Computed values

Q: What does PBEsol+DMFT give for HfInPtRh in No. 119?
A: The largest lasting magnetic moment of any d shell in the paramagnetic regime is 0.049 μB, the largest instantaneous d-shell magnetic moment is 1.189 μB and the mass enhancement m*/m is 1.044.

Task: estimate the DFT-LDA result for Ga<sub>2</sub>Ni<sub>3</sub>Y in No. 65 (remark: doubtful: it includes the strain energy of another functional's geometry).
Answer: heat of formation -0.6 eV per atom